DFT results

CuAl2(110) on CdGeAs2(110) / r2SCAN+rVV10 / minimum interfacial distance 2.42 Å / dipole potential step across the interface 0.11 eV
YCu5(0001) on InGaSb2(100) [zincblende (110)] / r2SCAN+rVV10 / minimum interfacial distance 2.35 Å / dipole potential step across the interface 0.01 eV
Im-3m Cr(111) on I222 Ag2BaSnSe4(010) / r2SCAN+rVV10 (remark: this method failed a lab check: work of separation) / work of interfacial separation 2.18 J/m2
NaTaO3/LaAl0.5In0.5O3 heterostructure grown on GdScO3(001) / a dielectric-dependent hybrid + spin-orbit coupling / valence band offset (NaTaO3 relative to LaAl0.5In0.5O3) -0.062 eV / calculated bandgap of NaTaO3 4.162 eV / calculated bandgap of LaAl0.5In0.5O3 6.271 eV
Y3Ga gate on a-Al2O3 / r2SCAN with HSE06 band edges (remark: a learned potential made the glass; doubtful) / p-type SBH 5.06 eV
Sc(0001) on top of Si2N2O(110) / r2SCAN+rVV10 / equilibrium interfacial distance d0 1.73 Å
2D heterostructure HgI2/MoS2 / r2SCAN+rVV10 / interlayer binding energy 11.45 meV Å⁻² / interlayer distance d 3.529 Å / interlayer dipole step -0.031 eV
Ba(110) on top of ZrO2-terminated BaZrO3(001) / r2SCAN+rVV10 / equilibrium interfacial distance d0 2.00 Å
ThRh3(110) on TiNiSn(110) / r2SCAN+rVV10 with HSE06 band edges (remark: this method failed a lab check: a barrier's change between two metals on one substrate) / n-type SBH 0.25 eV / p-type SBH 0.35 eV
PtTe2(0001) on MgAl2C2(0001) / r2SCAN+rVV10 / minimum interfacial distance 2.97 Å / dipole potential step across the interface 0.53 eV
Au3Cu on GaN(0001) / DFT-r2SCAN / specific interface energy γi 1.30 J/m2
TaMoN(001) on AlP(110) / r2SCAN+rVV10 / minimum interfacial distance 2.65 Å / dipole potential step across the interface -2.17 eV
crystalline HfWC2 gate on a-Al2O3, with 2 interfacial O atoms per nm² / DFT-r2SCAN (remark: a learned potential made the glass; this method failed its lab check) / WF_eff 4.787 eV
interface between Ti5Si3 and diamond(110) / DFT-r2SCAN / specific interface energy γi 3.37 J/m2
La2Ni3 on SiGe(001) / r2SCAN with HSE06 band edges (remark: this method failed its lab check) / n-type SBH 0.46 eV / p-type SBH 0.58 eV
BaSi2O5(100) on GeSe(100) / r2SCAN+rVV10 / work of interfacial separation 0.38 J/m2 / minimum interfacial distance 3.10 Å / dipole potential step across the interface -0.94 eV